Computed values

DFT (r2SCAN) run on a-In–Ga–Zn–O with cation ratio In:Ga:Zn = 4:2:3, Zn atom (bonded to 5 O; 2.31 Å from the defect) at interstitial H (charge -1; as a hydroxyl; nearest metals Zn at 2.3 Å, Zn at 2.3 Å, Zn at 2.5 Å, In at 2.7 Å and In at 3.1 Å) (remark: such values missed their lab check; a learned potential made the glass; it may ionize in a larger cell; metals trap two of the electrons, and in HSE06 such forms are almost never as stable as charge +1) finished: ⁶⁷Zn quadrupolar coupling constant C_Q = 10.8 MHz, EFG tensor asymmetry = 0.70
hybrid DFT (HSE06) run on diamond cubic Si (Fd-3m), Zn on Si's site next to Zn on Si's site, charge 0, spin 1, about D3d symmetry, nucleus: Si with 4 Si at 2.34 to 2.36 Å, 2.34 Å from the atom with the most spin, mean of 12 alike (remark: the ground state is unsure; probably depends on the cell's size; the isotropic part lacks core polarization) finished: ²⁹Si HFC Axx (principal value of smallest magnitude) = -0.20 MHz, ²⁹Si hyperfine parameter A2 (principal values ordered by magnitude) = 2.80 MHz, largest-magnitude principal component of A(²⁹Si) = 3.23 MHz
r2SCAN+rVV10 run on cation-deficient rocksalt Al0.75Sc0.25N with 18.8% Zr and 6.25% compensating vacancies on the cation sublattice, zero external stress, random alloy modelled by one Al24Sc12Zr9N48 SQS (remark: not checked against measurements) finished: lattice parameter a = 4.308 Å
DFT (PBEsol) run on w-Al0.67Sc0.33N:(Ti,C) with Ti substituting 8.33% of cations and C substituting 8.33% of anions, zero external stress, random alloy modelled by one Al28Sc16Ti4C4N44 SQS finished: low-frequency dielectric constant for E ⊥ c, clamped cell = 11.17, κ33 (static, fixed strain) = 17.05